First-principles data

hexagonal gallium phosphide, biaxial ε∥ = -1.5%, (10-10) plane; r2SCAN+D3(BJ)-ATM; strain energy 5.801 meV per atom; average of the two in-plane principal stresses (tension taken as positive) -3.152 GPa
BiIn2O6Sb (Pmn21, orthorhombic), +2% [001] uniaxial strain; DFT-PBEsol; strain energy 2.215 meV per atom; σ (uniaxial, tension positive) 2.644 GPa
HfPt10Ta (C2/m, monoclinic), biaxial ε∥ = -3%, (001) plane; DFT-r2SCAN (remark: doubtful); strain energy 28.68 meV per atom
AsGaIn3P3 (Amm2, orthorhombic), +3% biaxial strain in (001), no Poisson relaxation; SevenNet-0 (machine-learned potential); strain energy 16.93 meV per atom; average of the two in-plane principal stresses (tension taken as positive) 3.272 GPa
w-BN (P63mc), -1.5% uniaxial strain along [11-20]; non-SCC DFTB (tight binding); strain energy 3.172 meV per atom; σ (uniaxial, tension positive) -10.92 GPa
MgTe (F-43m), +1.6% biaxial strain in the (001) plane; DFT-r2SCAN; strain energy 1.970 meV per atom; average of the two in-plane principal stresses (tension taken as positive) 0.578 GPa
AlCsH6NaRb (F-43m, cubic), biaxial ε∥ = -0.5%, (001) plane; AM05; strain energy 0.108 meV per atom; average of the two in-plane principal stresses (tension taken as positive) -0.226 GPa
chalcopyrite AgInS2 (I-42d), +2% uniaxial strain along [100], other dimensions held; DFT-PBEsol; strain energy 2.214 meV per atom; σ (uniaxial, tension positive) 1.473 GPa